First-principles data

Hf15Cr16Si16 [Cm], no spin by DFT (r2SCAN) -> E_form -0.46 eV/atom